- CuIn4 [Ccce]: LDA (remark: doubtful: it includes the strain energy of another functional's geometry) E_form 0.0 eV/atom
- Sn3GeO8 [Pmm2]: SevenNet-0 (machine-learned potential) volume per atom 12 Å^3/atom
- Ag₂Pb₂CTe [No. 187]: PET-OMat-S (machine-learned potential) lowest zone-center optical phonon frequency (negative if imaginary) -156.8 cm⁻¹
- CrZr₂Hf [No. 47], -1% biaxial strain in the (010) plane: PBEsol net spin moment 0.5 μB/atom
- Cu3ZnF8 [Cmmm]: PBEsol average DOS within approximately ±0.4 eV of the Fermi level 0.434 states/eV per atom, spin polarization P close to the Fermi level -86.31 %, largest local spin magnetic moment μ_spin 0.736 μ_B
- PbRuSr₂O₆ [No. 123]: LDA (remark: doubtful: the run may have ended in a false, metastable or unconverged electronic or spin state) net spin moment 0.0 μB/atom
- KLaSiS4 [P21/m], +2.4% biaxial strain in the (001) plane: HSE06@PBE computed energy gap 3.9 eV
- HZO (HfZrO₄) [No. 115], -1.5% biaxial strain in the (001) plane: r2SCAN elastic strain energy 10.39 meV per atom, average in-plane stress (tensile positive) -9.521 GPa
- La3Al3N2O6 [Cm], -2.4% uniaxial strain along [001]: revPBE computed min. direct gap 2.751 eV
- LiNbO3-type magnesium metasilicate: PBEsol E_form -2.7 eV/atom [experimental value: MgSiO3 (I): formation enthalpy = -1548.9 kJ/mol (298.15 K, HF solution calorimetry)]
- CoTiSr₂O₆ [No. 123], +3% uniaxial strain along [001]: PBEsol computed energy gap 0.0 eV
- TaSi₃C₄ [No. 156]: PBE average DOS within approximately ±0.2 eV of the Fermi level 0.335 states/eV per atom
- sodium indate (NaInO₂) [No. 166], +2.4% biaxial strain in the (0001) plane: SevenNet-0 (machine-learned potential) volume per atom 13 Å^3/atom
- D022 tantalum trialuminide [No. 139]: PBE E_form -0.3 eV/atom [experimental value: formation enthalpy = -95.3 kJ/mol (298 K, Knudsen effusion mass spectrometry)]
- MoCo4Ni3 [P-4m2]: SCAN net spin moment 0.8 μB/atom
- HfRuPtSi2 [I-4m2]: PBEsol ρλ along the c-axis 9.443 10⁻¹⁶ Ω m²